First-principles data

Crystal	Space group	Method	Remark	Energy relative to the composition-weighted average of Li2O and Na2O in their Fm-3m forms [meV/atom]
Na7LiO4	P-43m	PBEsol	doubtful: the cell and its end members may not have kept one structure	44.37